Relaxed structures from a DFT study of vanadium (V, which isn't a vacancy) on C's site in SiC (P63mc)

They can include metastable forms and reference structures, such as a clean host or a free molecule. Learned potentials proposed many of the starting structures, and made any amorphous part.

A periodic cell (C47Si48V, charge +4, atomic moments summing to 2.4 μB), relaxed in r2SCAN with forces of up to 0.23 eV/Å left:
96
Lattice="0 0 10.0772 9.2335 5.3309 0 0 10.6619 0" pbc="T T T"
Si 6.151 5.308 0.007
Si 1.547 7.971 0.008
Si 4.612 7.979 0.013
Si 3.083 10.639 0.007
Si 4.624 13.31 0.013
Si 7.688 13.302 0.008
C 0 10.516 1.835
C 1.536 2.651 1.92
C 0 5.278 1.941
C 6.168 5.313 1.899
C 3.148 5.351 1.868
C 1.544 7.957 1.901
C 4.629 7.988 1.903
C 7.699 7.981 1.922
C 3.065 10.642 1.898
C 6.087 10.681 1.867
C 4.608 13.319 1.903
C 7.691 13.287 1.901
Si 0 1.588 2.088
Si 1.671 4.52 2.446
Si 7.562 9.85 2.446
Si 4.641 4.423 2.532
Si 0 7.099 2.549
Si 3.096 7.113 2.529
Si 6.133 7.072 2.543
Si 1.561 9.721 2.514
Si 4.591 9.754 2.532
Si 3.1 12.402 2.543
Si 6.138 12.442 2.528
Si 7.671 15.052 2.515
V 0.001 3.295 3.537
C 4.616 4.429 4.423
C 7.69 4.447 4.409
C 1.547 4.454 4.417
C 0 7.119 4.432
C 3.074 7.102 4.419
C 6.133 7.081 4.432
C 1.545 9.779 4.407
C 4.616 9.76 4.424
C 7.687 9.785 4.418
C 3.1 12.41 4.431
C 6.162 12.426 4.42
Si 3.112 5.337 5.074
Si 6.143 5.311 5.071
Si 0.001 5.401 5.115
Si 1.546 7.977 5.069
Si 4.594 7.995 5.069
Si 0.001 10.479 5.114
Si 3.091 10.641 5.069
Si 6.121 10.668 5.075
Si 4.638 13.326 5.07
Si 7.688 13.306 5.067
Si 1.707 2.683 5.174
Si 7.525 8.017 5.173
C 0.001 0.002 6.944
C 3.08 5.32 6.946
C 6.155 5.312 6.942
C 1.544 7.981 6.939
C 4.614 7.985 6.943
C 3.079 10.644 6.942
C 6.154 10.65 6.946
C 4.621 13.316 6.943
C 7.69 13.311 6.939
C 1.545 2.653 6.984
C 0.001 5.321 6.958
C 7.69 7.984 6.985
Si 0.001 3.552 7.577
Si 3.11 3.554 7.589
Si 1.549 6.209 7.584
Si 4.625 6.213 7.574
Si 7.676 6.194 7.579
Si 0.001 8.836 7.563
Si 3.079 8.87 7.582
Si 6.128 8.884 7.589
Si 1.559 11.525 7.578
Si 4.611 11.543 7.574
Si 7.687 11.54 7.584
Si 6.158 14.2 7.582
C 0.002 8.836 9.442
C 0.002 3.539 9.465
C 3.088 3.545 9.478
C 1.543 6.196 9.477
C 4.631 6.211 9.458
C 7.698 6.196 9.466
C 3.078 8.867 9.471
C 6.148 8.876 9.477
C 1.539 11.527 9.466
C 4.606 11.542 9.458
C 7.694 11.527 9.476
C 6.159 14.197 9.471
Si 1.547 2.656 10.032
Si 7.689 7.986 10.032
Si 0.001 10.594 10.001
Si 0.001 5.309 10.074
Si 3.102 5.33 10.058
Si 6.133 10.661 10.057

A periodic cell (C47Si48V, charge +3), relaxed in r2SCAN with forces of up to 0.32 eV/Å left:
96
Lattice="0 0 10.0772 9.2335 5.3309 0 0 10.6619 0" pbc="T T T"
Si 3.073 5.308 -0.001
Si 6.16 10.655 0.001
V 7.995 6.035 1.379
C 1.605 2.7 1.888
C 0.017 5.299 1.887
C 3.102 5.339 1.886
C 6.179 5.323 1.886
C 1.504 7.989 1.871
C 4.589 7.998 1.881
C 7.697 7.958 1.884
C 6.148 10.612 1.887
C 3.058 10.668 1.872
C 7.684 13.23 1.889
C 4.64 13.308 1.886
Si 4.608 4.404 2.545
Si 1.571 4.457 2.537
Si 3.066 7.105 2.531
Si 1.556 9.749 2.52
Si 4.603 9.761 2.531
Si 7.711 9.78 2.547
Si 3.105 12.438 2.533
Si 6.145 12.38 2.536
Si 9.232 12.389 2.531
Si 6.056 7.148 2.601
Si 0.163 1.91 2.681
Si 7.648 14.876 2.676
C 1.55 4.431 4.42
C 4.624 4.428 4.423
C 3.079 7.098 4.411
C 6.153 7.094 4.447
C 1.521 9.767 4.398
C 4.612 9.755 4.412
C 7.696 9.75 4.424
C 3.086 12.43 4.417
C 6.157 12.41 4.42
C 9.232 12.412 4.416
C 0.025 1.786 4.497
C 7.684 15.055 4.494
Si 0.011 5.31 5.049
Si 3.082 5.323 5.045
Si 1.535 7.969 5.029
Si 6.151 10.64 5.046
Si 3.086 10.655 5.029
Si 4.627 13.305 5.048
Si 1.58 2.675 5.08
Si 6.147 5.308 5.071
Si 4.601 7.991 5.057
Si 7.696 7.993 5.071
Si 0.005 10.643 5.055
Si 7.693 13.264 5.077
C 1.563 2.659 6.944
C 0.009 5.31 6.929
C 3.09 5.313 6.926
C 1.554 7.974 6.909
C 4.621 7.979 6.932
C 0.021 10.634 6.934
C 3.091 10.638 6.91
C 6.164 10.637 6.926
C 4.626 13.307 6.929
C 7.698 13.288 6.941
C 6.166 5.311 6.956
C 7.705 7.974 6.956
Si 0.025 3.544 7.55
Si 1.55 6.197 7.548
Si 4.613 6.207 7.546
Si 7.72 6.19 7.529
Si 0.014 8.834 7.518
Si 3.082 8.867 7.548
Si 6.152 8.872 7.545
Si 1.578 11.541 7.519
Si 4.63 11.529 7.548
Si 6.163 14.178 7.549
Si 3.101 3.543 7.566
Si 7.703 11.516 7.565
C 0.023 3.547 9.448
C 1.552 6.192 9.447
C 4.599 6.214 9.444
C 0.024 8.802 9.405
C 3.084 8.868 9.448
C 6.139 8.882 9.443
C 1.608 11.548 9.407
C 4.635 11.532 9.448
C 6.16 14.178 9.447
C 3.094 3.539 9.46
C 7.702 6.2 9.476
C 7.704 11.522 9.459
Si 0.17 10.545 9.885
Si 6.061 5.263 9.992
Si 7.692 8.091 9.992
Si 1.56 2.654 10.072
Si 0.014 5.325 10.076
Si 1.562 7.952 10.058
Si 4.61 7.985 10.07
Si 3.115 10.642 10.06
Si 4.616 13.296 10.075
Si 7.701 13.291 10.072

A periodic cell (C47Si48V, charge +3, atomic moments summing to 1.5 μB), relaxed in r2SCAN with forces of up to 0.14 eV/Å left:
96
Lattice="0 0 10.0772 9.2335 5.3309 0 0 10.6619 0" pbc="T T T"
Si 1.562 2.667 0.002
Si 0.019 5.327 0.007
Si 3.078 5.311 0.005
Si 6.161 10.649 0.006
Si 4.617 13.291 0.006
Si 7.692 13.286 0.003
V 8.017 6.022 1.372
C 1.607 2.706 1.896
C 0.015 5.304 1.895
C 3.103 5.342 1.89
C 6.15 5.309 1.874
C 1.506 7.998 1.878
C 4.602 7.99 1.887
C 7.701 7.985 1.877
C 6.144 10.608 1.892
C 3.048 10.662 1.88
C 7.678 13.227 1.897
C 4.636 13.305 1.894
Si 4.605 4.407 2.55
Si 1.573 4.466 2.539
Si 0 7.062 2.537
Si 3.071 7.106 2.53
Si 1.545 9.753 2.532
Si 4.603 9.756 2.531
Si 3.104 12.435 2.538
Si 6.139 12.373 2.539
Si 6.085 7.127 2.594
Si 7.705 9.779 2.551
Si 0.16 1.925 2.685
Si 7.636 14.876 2.677
C 1.551 4.435 4.424
C 4.617 4.424 4.426
C 0.002 7.083 4.421
C 3.081 7.097 4.413
C 6.16 7.089 4.441
C 1.524 9.766 4.403
C 4.614 9.752 4.413
C 7.697 9.758 4.428
C 3.087 12.426 4.423
C 6.154 12.408 4.424
C 0.029 1.793 4.501
C 7.68 15.049 4.496
Si 3.083 5.323 5.05
Si 1.539 7.97 5.031
Si 0.002 10.645 5.044
Si 3.088 10.651 5.032
Si 1.585 2.679 5.081
Si 0.01 5.312 5.052
Si 6.14 5.305 5.064
Si 4.606 7.987 5.054
Si 7.695 7.999 5.065
Si 6.152 10.639 5.051
Si 4.626 13.305 5.053
Si 7.692 13.26 5.078
C 1.564 2.666 6.946
C 0.009 5.311 6.933
C 3.087 5.315 6.931
C 6.154 5.306 6.944
C 1.555 7.971 6.913
C 4.621 7.979 6.93
C 7.702 7.986 6.946
C 0.014 10.638 6.94
C 3.095 10.638 6.914
C 6.161 10.639 6.931
C 4.625 13.306 6.933
C 7.694 13.283 6.944
Si 4.611 6.208 7.548
Si 7.688 6.206 7.5
Si 0.011 8.82 7.502
Si 6.15 8.873 7.549
Si 1.587 11.551 7.503
Si 0.022 3.546 7.553
Si 3.104 3.546 7.571
Si 1.55 6.195 7.557
Si 3.086 8.866 7.551
Si 4.631 11.531 7.558
Si 7.702 11.511 7.571
Si 6.161 14.178 7.553
C 0.031 3.552 9.448
C 4.611 6.209 9.443
C 7.708 6.195 9.433
C 0.021 8.795 9.409
C 6.15 8.874 9.444
C 1.615 11.556 9.411
C 6.16 14.17 9.447
C 3.098 3.539 9.465
C 1.555 6.197 9.455
C 3.09 8.864 9.451
C 4.632 11.526 9.456
C 7.705 11.52 9.466
Si 0.136 10.568 9.672
Si 6.062 5.248 10.021
Si 7.707 8.095 10.018
Si 1.569 7.956 10.068
Si 4.622 7.978 10.075
Si 3.115 10.633 10.07

A periodic cell (C47Si48V, charge +2, atomic moments summing to 0.7 μB), relaxed in r2SCAN with forces of up to 0.49 eV/Å left:
96
Lattice="0 0 10.0772 9.2335 5.3309 0 0 10.6619 0" pbc="T T T"
Si 1.553 2.685 0.007
Si 4.613 2.667 0.011
Si 3.072 5.343 0.01
Si 0.009 5.354 0.012
Si 4.611 8.013 0.005
Si 6.156 10.681 0.012
Si 7.697 13.327 0.007
V 8.063 6.029 1.371
C 1.589 2.739 1.902
C 4.626 2.685 1.898
C 3.085 5.379 1.894
C 6.141 5.363 1.898
C 1.489 8.031 1.873
C 4.587 8.027 1.891
C 7.673 8.011 1.901
C 6.128 10.649 1.897
C 3.038 10.706 1.877
C 9.232 10.667 1.9
C 7.667 13.269 1.902
Si 3.09 1.814 2.537
Si 1.556 4.495 2.541
Si 3.054 7.15 2.529
Si 1.477 9.824 2.492
Si 4.582 9.791 2.53
Si 6.13 12.416 2.542
Si 9.218 12.429 2.535
Si 4.601 4.455 2.552
Si 6.079 7.161 2.595
Si 7.686 9.801 2.553
Si 0.132 1.946 2.693
Si 7.631 14.933 2.682
C 3.074 1.803 4.425
C 1.538 4.471 4.427
C 4.607 4.462 4.433
C 3.069 7.134 4.413
C 1.501 9.809 4.394
C 4.601 9.788 4.414
C 7.684 9.792 4.434
C 6.143 12.444 4.429
C 9.221 12.448 4.423
C 0.018 1.833 4.515
C 6.15 7.125 4.452
C 7.668 15.083 4.508
Si 1.526 8.013 5.023
Si 3.07 10.686 5.025
Si 1.569 2.714 5.088
Si 4.614 2.681 5.056
Si 6.136 5.341 5.075
Si 3.071 5.359 5.051
Si 9.221 5.352 5.06
Si 4.597 8.021 5.056
Si 7.687 8.031 5.079
Si 6.139 10.674 5.053
Si 9.231 10.677 5.056
Si 7.679 13.301 5.084
C 0.011 0.007 6.943
C 4.618 2.68 6.938
C 0 5.344 6.939
C 3.082 5.348 6.934
C 1.548 8.007 6.906
C 4.615 8.012 6.935
C 3.084 10.671 6.908
C 6.155 10.671 6.936
C 7.689 13.317 6.948
C 1.557 2.697 6.952
C 6.153 5.343 6.958
C 7.695 8.013 6.963
Si 1.574 0.915 7.519
Si 7.701 6.228 7.541
Si 0.008 8.862 7.516
Si 3.076 8.9 7.549
Si 0.015 3.576 7.562
Si 3.093 3.578 7.578
Si 1.544 6.231 7.556
Si 4.609 6.241 7.559
Si 6.146 8.903 7.56
Si 7.695 11.549 7.577
Si 4.621 11.563 7.557
Si 6.157 14.215 7.561
C 0.025 8.818 9.394
C 1.62 11.583 9.399
C 0.021 3.579 9.458
C 3.091 3.571 9.471
C 1.548 6.221 9.455
C 4.604 6.242 9.453
C 7.712 6.224 9.465
C 3.082 8.898 9.451
C 6.143 8.906 9.454
C 4.635 11.563 9.456
C 7.698 11.553 9.472
C 6.158 14.207 9.457
Si 0.19 10.562 9.86
Si 6.067 5.289 10.04
Si 7.699 8.113 10.036
Si 1.558 7.98 10.064
Si 3.114 10.674 10.067

A periodic cell (C47Si48V, charge +2, atomic moments summing to 2.3 μB), relaxed in r2SCAN with forces of up to 0.22 eV/Å left:
96
Lattice="0 0 10.0772 9.2335 5.3309 0 0 10.6619 0" pbc="T T T"
Si 1.55 2.703 0.012
Si 4.612 2.67 0.015
Si 0.007 5.354 0.016
Si 3.075 5.353 0.017
Si 1.551 8 0.007
Si 4.613 8.014 0.012
Si 3.099 10.673 0.006
Si 6.152 10.674 0.017
Si 7.679 13.324 0.015
V 8.248 5.898 1.396
C 4.627 2.685 1.901
C 1.601 2.751 1.902
C 0.001 5.333 1.901
C 6.176 5.339 1.905
C 3.088 5.387 1.898
C 1.488 8.041 1.887
C 4.602 8.017 1.894
C 7.707 7.981 1.901
C 6.126 10.636 1.899
C 3.03 10.701 1.886
C 7.66 13.252 1.906
Si 3.092 1.811 2.536
Si 1.564 4.505 2.54
Si 4.61 4.459 2.544
Si 3.058 7.159 2.533
Si 4.577 9.783 2.531
Si 7.69 9.784 2.543
Si 1.418 9.859 2.509
Si 6.125 12.402 2.541
Si 9.22 12.428 2.536
Si 6.115 7.142 2.578
Si 0.144 1.973 2.702
Si 7.592 14.899 2.719
C 3.074 1.803 4.426
C 1.539 4.473 4.428
C 4.606 4.462 4.429
C 3.07 7.136 4.419
C 6.154 7.121 4.447
C 1.503 9.808 4.418
C 4.601 9.786 4.417
C 7.684 9.79 4.428
C 6.14 12.442 4.43
C 9.22 12.449 4.427
C 0.017 1.83 4.526
C 7.664 15.081 4.537
Si 1.528 8.014 5.026
Si 3.071 10.683 5.024
Si 1.571 2.718 5.084
Si 4.613 2.681 5.055
Si 6.126 5.342 5.078
Si 9.225 5.349 5.067
Si 3.072 5.362 5.052
Si 4.601 8.02 5.055
Si 7.683 8.034 5.074
Si 6.139 10.67 5.052
Si 9.23 10.678 5.055
Si 7.676 13.292 5.09
C 1.557 2.711 6.947
C 4.616 2.682 6.941
C 3.08 5.353 6.939
C 1.547 8.006 6.914
C 4.613 8.013 6.939
C 3.09 10.672 6.91
C 6.153 10.67 6.939
C 9.232 10.676 6.941
C 0.005 0.013 6.982
C 6.141 5.344 6.954
C 7.69 8.023 6.951
C 7.678 13.311 6.952
Si 1.602 0.941 7.5
Si 7.663 6.253 7.522
Si 9.232 14.165 7.506
Si 0.009 3.579 7.567
Si 3.095 3.586 7.58
Si 6.151 3.556 7.568
Si 1.542 6.231 7.564
Si 4.605 6.244 7.569
Si 3.076 8.902 7.558
Si 6.143 8.905 7.569
Si 7.69 11.543 7.583
Si 4.624 11.565 7.563
C 1.62 0.945 9.396
C 7.693 6.233 9.426
C 0.005 8.83 9.409
C 0.014 3.577 9.462
C 3.09 3.58 9.473
C 6.153 3.553 9.461
C 1.544 6.234 9.462
C 4.612 6.244 9.463
C 3.077 8.902 9.458
C 6.149 8.899 9.463
Si 0.109 10.632 9.498
C 4.625 11.562 9.462
C 7.695 11.553 9.475
Si 6.096 5.305 10.052
Si 7.702 8.076 10.055

A periodic cell (C47Si48V, charge +4, atomic moments summing to 0.7 μB), relaxed in r2SCAN with forces of up to 0.18 eV/Å left:
96
Lattice="0 0 10.0772 9.2335 5.3309 0 0 10.6619 0" pbc="T T T"
Si 0.016 5.331 -0.001
Si 6.161 10.656 0
V 7.925 6.061 1.379
C 1.614 2.705 1.881
C 0.017 5.3 1.887
C 3.103 5.337 1.885
C 6.163 5.323 1.887
C 1.508 7.984 1.874
C 4.587 8 1.879
C 7.697 7.962 1.884
C 6.149 10.611 1.887
C 3.061 10.666 1.875
C 7.684 13.223 1.886
C 4.64 13.305 1.887
Si 1.572 4.462 2.539
Si 0.001 7.056 2.537
Si 3.07 7.097 2.537
Si 4.61 9.762 2.537
Si 3.109 12.437 2.538
Si 6.143 12.377 2.541
Si 4.595 4.396 2.553
Si 6.037 7.156 2.617
Si 1.617 9.712 2.555
Si 7.71 9.793 2.554
Si 0.173 1.927 2.657
Si 7.64 14.861 2.662
C 1.551 4.431 4.42
C 4.625 4.426 4.427
C 0.002 7.08 4.418
C 3.08 7.095 4.415
C 7.698 9.749 4.427
C 1.529 9.764 4.411
C 4.615 9.754 4.415
C 3.089 12.427 4.418
C 6.158 12.409 4.422
C 0.026 1.777 4.475
C 6.151 7.093 4.451
C 7.69 15.056 4.481
Si 3.082 5.32 5.049
Si 1.537 7.962 5.038
Si 3.094 10.657 5.039
Si 1.584 2.674 5.073
Si 0.014 5.309 5.051
Si 6.146 5.307 5.067
Si 4.597 7.993 5.064
Si 7.696 7.992 5.065
Si 0.006 10.642 5.051
Si 6.153 10.639 5.051
Si 4.629 13.302 5.051
Si 7.696 13.261 5.075
C 1.56 2.659 6.941
C 0.01 5.311 6.93
C 3.089 5.312 6.927
C 1.552 7.974 6.918
C 4.619 7.98 6.936
C 0.017 10.637 6.941
C 3.092 10.64 6.918
C 6.164 10.639 6.929
C 4.626 13.306 6.929
C 7.699 13.289 6.943
C 6.162 5.308 6.955
C 7.705 7.978 6.954
Si 0.025 3.548 7.546
Si 4.609 6.208 7.542
Si 7.706 6.198 7.507
Si 0.012 8.831 7.514
Si 6.149 8.875 7.543
Si 1.581 11.546 7.511
Si 6.161 14.174 7.547
Si 3.102 3.543 7.562
Si 1.551 6.195 7.551
Si 3.082 8.868 7.551
Si 4.632 11.53 7.552
Si 7.704 11.514 7.564
C 0.029 3.553 9.446
C 1.553 6.196 9.449
C 4.601 6.215 9.44
C 0.018 8.806 9.424
C 6.142 8.88 9.442
C 1.611 11.557 9.419
C 6.158 14.171 9.447
C 3.098 3.541 9.456
C 7.71 6.195 9.487
C 3.084 8.867 9.45
C 4.634 11.529 9.451
C 7.705 11.521 9.458
Si 0.163 10.561 9.787
Si 6.04 5.247 9.987
Si 7.699 8.111 9.99
Si 1.566 2.669 10.069
Si 3.071 5.308 10.076
Si 1.568 7.952 10.062
Si 4.612 7.985 10.068
Si 3.12 10.635 10.063
Si 4.612 13.291 10.076
Si 7.693 13.284 10.073

A periodic cell (C47Si48V, charge +4, atomic moments summing to 2.2 μB), relaxed in r2SCAN with forces of up to 0.15 eV/Å left:
96
Lattice="0 0 10.0772 9.2335 5.3309 0 0 10.6619 0" pbc="T T T"
Si 6.159 10.662 -0.001
V 7.831 6.127 1.306
C 1.601 2.674 1.884
C 0.019 5.302 1.887
C 3.094 5.328 1.886
C 6.169 5.29 1.903
C 1.522 7.977 1.878
C 4.593 7.994 1.883
C 7.724 7.985 1.902
C 6.154 10.62 1.887
C 3.073 10.66 1.879
C 7.705 13.245 1.885
C 4.64 13.304 1.886
Si 1.564 4.452 2.54
Si 0.014 7.06 2.537
Si 3.071 7.091 2.54
Si 4.616 9.762 2.539
Si 3.11 12.425 2.539
Si 6.147 12.389 2.54
Si 4.584 4.39 2.55
Si 6.039 7.158 2.62
Si 1.63 9.703 2.564
Si 7.711 9.807 2.551
Si 0.15 1.936 2.687
Si 7.623 14.871 2.687
C 1.552 4.425 4.42
C 4.625 4.423 4.423
C 0.007 7.08 4.419
C 3.084 7.09 4.418
C 1.542 9.756 4.419
C 4.621 9.753 4.418
C 7.702 9.751 4.424
C 3.092 12.422 4.42
C 6.163 12.411 4.421
C 0.027 1.772 4.489
C 6.153 7.093 4.452
C 7.698 15.06 4.488
Si 1.544 7.959 5.044
Si 3.099 10.652 5.044
Si 1.59 2.67 5.077
Si 0.017 5.309 5.052
Si 3.084 5.317 5.05
Si 6.143 5.308 5.066
Si 4.599 7.991 5.066
Si 7.695 7.995 5.066
Si 0.021 10.634 5.057
Si 6.157 10.64 5.051
Si 4.631 13.301 5.051
Si 7.703 13.258 5.077
C 1.562 2.656 6.943
C 0.011 5.312 6.929
C 3.088 5.31 6.928
C 6.16 5.307 6.948
C 1.553 7.972 6.922
C 4.619 7.979 6.938
C 7.705 7.983 6.949
C 0.02 10.635 6.937
C 3.093 10.639 6.922
C 6.166 10.641 6.929
C 4.625 13.305 6.929
C 7.701 13.29 6.943
Si 0.027 3.549 7.542
Si 4.608 6.207 7.541
Si 7.707 6.199 7.49
Si 0.014 8.831 7.517
Si 6.149 8.877 7.542
Si 1.581 11.543 7.517
Si 6.161 14.173 7.543
Si 3.101 3.541 7.565
Si 1.552 6.195 7.554
Si 3.083 8.867 7.556
Si 4.632 11.53 7.554
Si 7.705 11.514 7.565
C 0.03 3.556 9.442
C 4.594 6.214 9.443
C 7.716 6.194 9.427
C 0.02 8.807 9.426
C 6.136 8.886 9.443
C 1.605 11.551 9.427
C 6.156 14.168 9.443
C 3.092 3.538 9.459
C 1.552 6.197 9.451
C 3.084 8.867 9.454
C 4.631 11.53 9.451
C 7.704 11.525 9.46
Si 0.137 10.568 9.778
Si 6.035 5.247 9.966
Si 7.694 8.123 9.968
Si 1.56 2.66 10.07
Si 0.016 5.334 10.076
Si 3.065 5.305 10.076
Si 1.568 7.955 10.067
Si 4.612 7.984 10.071
Si 3.116 10.634 10.068
Si 4.609 13.29 10.075
Si 7.697 13.29 10.071

A periodic cell (C91Si92V, charge +1, atomic moments summing to 1.5 μB), relaxed in r2SCAN:
184
Lattice="1.5389 7.9964 10.0772 10.7724 7.9964 0 -9.2335 10.6619 0" pbc="T T T"
Si -0.008 5.338 0
Si 3.075 5.331 0.004
Si 6.153 5.335 -0.001
Si 1.538 7.996 0.003
Si 4.61 7.996 0
Si -3.072 10.659 0.003
Si 0 10.663 0.004
Si 3.08 10.662 0.004
Si -4.62 13.327 0.006
Si -1.547 13.326 0.003
Si 1.538 13.326 0.003
Si 4.622 13.325 0.003
V -8.201 11.23 1.427
C 1.533 2.655 1.895
C -0.005 5.332 1.887
C 3.079 5.321 1.89
C -4.617 8.003 1.888
C -1.539 8 1.885
C 1.546 7.996 1.889
C 4.638 7.995 1.886
C 7.755 8.024 1.864
C -6.152 10.653 1.901
C -3.078 10.668 1.889
C 0 10.664 1.888
C 3.08 10.658 1.889
C 6.151 10.662 1.885
C 9.174 10.732 1.886
C -4.613 13.328 1.893
C -1.528 13.346 1.889
C 1.542 13.318 1.889
C 4.629 13.304 1.888
C 7.679 13.354 1.882
C 3.112 15.915 1.892
C -3.06 16.004 1.883
C 0.056 16.034 1.869
Si 0.186 17.88 2.433
Si 1.532 4.444 2.525
Si -1.57 4.489 2.52
Si -3.08 7.12 2.514
Si 0.003 7.113 2.511
Si 3.091 7.107 2.515
Si 6.201 7.118 2.509
Si -4.606 9.77 2.533
Si -1.534 9.776 2.515
Si 1.542 9.775 2.514
Si 4.618 9.773 2.516
Si 7.679 9.789 2.518
Si -3.064 12.447 2.524
Si 0.003 12.441 2.516
Si 3.082 12.431 2.52
Si 6.16 12.433 2.518
Si -4.601 15.113 2.519
Si -1.508 15.14 2.512
Si 1.549 15.083 2.523
Si 4.647 15.059 2.527
Si -6.125 12.457 2.572
Si 10.635 9.951 2.699
Si 3.196 17.555 2.737
C 1.545 4.448 4.412
C -0.003 7.109 4.399
C 3.087 7.108 4.407
C -4.606 9.777 4.422
C -1.536 9.777 4.405
C 1.54 9.772 4.406
C 4.62 9.774 4.411
C 7.698 9.784 4.415
C -6.157 12.437 4.443
C -3.071 12.447 4.416
C 0.004 12.447 4.406
C 3.079 12.434 4.415
C 6.156 12.437 4.413
C 9.223 12.447 4.412
C -4.601 15.107 4.409
C -1.519 15.122 4.404
C 1.553 15.104 4.419
C 4.623 15.093 4.424
C 7.687 15.105 4.404
C -3.055 17.778 4.403
C 0.052 17.801 4.376
C 1.523 20.488 4.526
C 3.119 17.728 4.551
Si -0.007 5.334 5.021
Si -1.548 7.995 5.012
Si 1.538 7.994 5.012
Si 4.629 7.997 5.023
Si -3.066 10.668 5.039
Si 0.002 10.672 5.014
Si 3.078 10.658 5.03
Si 6.154 10.664 5.037
Si -4.604 13.336 5.05
Si -1.528 13.342 5.032
Si 1.542 13.325 5.037
Si 4.617 13.315 5.043
Si 7.685 13.333 5.038
Si -6.141 15.994 5.021
Si -3.06 16.002 5.03
Si 0.021 16.015 5.019
Si 6.158 15.99 5.044
Si -1.511 18.666 5.017
Si 9.202 10.691 5.093
Si 3.09 15.948 5.107
Si 1.555 18.67 5.07
Si 4.648 18.655 5.091
Si 3.087 21.348 5.079
C 1.523 7.988 6.905
C -3.075 10.668 6.925
C -0.005 10.679 6.894
C 3.071 10.656 6.925
C 6.152 10.66 6.926
C -4.61 13.331 6.933
C -1.535 13.338 6.921
C 1.538 13.326 6.926
C 4.613 13.319 6.933
C 7.686 13.328 6.927
C 10.756 13.316 6.899
C -6.141 15.985 6.903
C -3.071 15.997 6.92
C 0.007 16.005 6.916
C 6.15 15.992 6.928
C 9.211 15.985 6.889
C -4.617 18.655 6.92
C -1.531 18.662 6.916
C 3.079 15.973 6.971
C 1.546 18.665 6.95
C 4.629 18.663 6.96
C -0.019 21.333 6.96
C 3.085 21.331 6.952
Si -0.046 8.904 7.471
Si 3.07 8.878 7.525
Si 1.529 11.551 7.541
Si 9.227 14.216 7.541
Si -7.699 16.842 7.483
Si -4.612 16.876 7.541
Si 7.686 16.884 7.548
Si -3.074 19.547 7.544
Si 4.614 11.543 7.552
Si -1.539 11.56 7.551
Si 7.68 11.556 7.573
Si -3.072 14.222 7.557
Si 0.003 14.226 7.551
Si 3.076 14.201 7.576
Si 6.149 14.215 7.56
Si -1.533 16.887 7.55
Si 1.54 16.883 7.571
Si 4.618 16.878 7.575
Si -0.001 19.549 7.569
Si 3.085 19.551 7.577
Si 6.165 19.552 7.572
Si 1.532 22.211 7.565
Si 4.626 22.213 7.566
C 10.669 16.918 9.34
C 3.057 8.865 9.428
C -1.542 11.56 9.449
C 1.523 11.555 9.441
C 0 14.223 9.449
C 9.23 14.217 9.44
C -4.614 16.867 9.441
C -1.54 16.884 9.448
C 7.673 16.885 9.442
C -3.073 19.55 9.447
C 3.06 24.801 9.362
C 4.614 11.544 9.451
C -3.077 14.219 9.45
C 3.075 14.208 9.464
C 6.15 14.214 9.454
C 1.539 16.883 9.46
C 4.614 16.88 9.462
C -0.004 19.547 9.46
C 3.079 19.548 9.464
C 6.158 19.55 9.458
C -1.552 22.215 9.463
C 1.529 22.201 9.454
C 4.621 22.212 9.459
Si 1.349 7.918 9.757
Si 3.061 10.706 10.047
Si -4.572 18.624 10.039
Si -0.012 10.668 10.067
Si -1.541 13.337 10.073
Si -3.069 15.987 10.076
Si 0 15.998 10.075
Si 9.199 15.999 10.056
Si 7.692 18.661 10.074
Si 1.528 23.968 10.063
Si 4.619 23.983 10.072
